formula & symmetry & case & method & remark & result \\
\hline
V$_{15}$NbSr$_{24}$O$_{64}$ & R3m & - & DFT (r2SCAN) & - & magnetic moment 0.0 μB per atom \\
Cu$_2$BaGeS$_4$ & P3$_1$21 & - & a calculation of effective masses (r2SCAN on HSE06's structure, without spin-orbit coupling) & - & holes' distance to the next band at their edge 0.05 eV \\
V$_6$CN$_2$ & P$\bar{3}$1m & - & DFT (r2SCAN) & - & shear modulus 139 GPa; Young's modulus 358 GPa \\
MgLi$_2$Si & P$\bar{4}$3m & - & hybrid DFT (HSE06) & - & calculated least direct gap 0.59 eV \\
Y$_2$Ca$_3$Si$_3$O$_{12}$ & Ia$\bar{3}$d & - & DFT (r2SCAN) & - & shear modulus 59 GPa; Young's modulus 154 GPa \\
Gd3Pd5 & Cmcm & - & DFT-PBEsol & - & mean surface energy of the equilibrium shape 1.317 J/m²; share of the equilibrium shape on its main form of face 30 %; flatness of the equilibrium shape 1.03; elongation of the equilibrium shape 1.03; sphericity of the equilibrium shape 0.97; formation energy of a 5 nm particle -0.666 eV per atom \\
Cd$_4$Zr$_3$ & I4/mmm & (001) face & RPBE & on the first side of (001), nearest to Cd & barrier to splitting gaseous H2O in RPBE 1.18 eV; transition-state energy for splitting H2O in RPBE 1.18 eV \\
Ni$_5$ZrO$_{10}$B$_2$ & Pmc2$_1$ & - & r2SCAN+U & the magnetic order is undecided & magnetic moment 0.1 μB per atom \\